DFT results

Compound	Symmetry	System	Theory	Remark	Surface formation energy with respect to the bulk and H2 molecules [J/m²]
trigonal Si3GeSn2 (11-20)	P3m1, No. 156	4.1 Å film, hydrogen-capped	PBEsol	-	0.146
tetragonal Si5C (100)	I-4m2, No. 119	5.4 Å film, hydrogen-capped	PET-OMAD-S (machine-learned potential)	-	-0.203
Si-III (110)	-	9.3 Å film, hydrogen-capped	PET-OMat-S (machine-learned potential)	-	0.040
alpha-Sn (111)	-	3.8 Å film, hydrogen-capped	PBEsol	-	0.357
4H-SiC (10-10)	-	5.3 Å film, hydrogen-capped	PET-OMAD-S (machine-learned potential)	-	-0.030
trigonal Ge3Si (11-20)	P3m1, No. 156	8.0 Å film, hydrogen-capped	r2SCAN	doubtful: it includes the strain energy of another functional's geometry	0.299
4H diamond (C)	P63/mmc, No. 194	(0001)-oriented surface, 4.1 Å film, hydrogen-capped	PW91	-	-1.053
diamond-cubic Ge	Fd-3m	(001) surface, 7.1 Å film, hydrogen-capped	PBEsol	-	0.598
monoclinic Sn2SiGe3 (010)	Cm, No. 8	4.3 Å film, hydrogen-capped	PBEsol	doubtful: it includes the strain energy of another functional's geometry	0.338
zinc-blende SiGe	F-43m	(110) surface, 3.9 Å film, hydrogen-capped	r2SCAN	-	0.230
monoclinic Sn2Ge3 (100)	C2/m, No. 12	12.5 Å film, hydrogen-capped	PBE	-	0.440
rhombohedral Si2GeSn (11-20)	R3m, No. 160	8.2 Å film, hydrogen-capped	PBE	-	0.109
rhombohedral Sn2GeSi (11-20)	R3m, No. 160	8.6 Å film, hydrogen-capped	r2SCAN	doubtful: it includes the strain energy of another functional's geometry	0.366
monoclinic SnGeSi4 (010)	Cm, No. 8	6.0 Å film, hydrogen-capped	WC	doubtful: it includes the strain energy of another functional's geometry	0.143
monoclinic GeSi4 (001)	C2/m, No. 12	8.3 Å film, hydrogen-capped	LDA	doubtful: it includes the strain energy of another functional's geometry	0.224
trigonal SnSi3 (10-10)	P-3m1, No. 164	14.0 Å film, hydrogen-capped	LDA	doubtful: it includes the strain energy of another functional's geometry	-0.003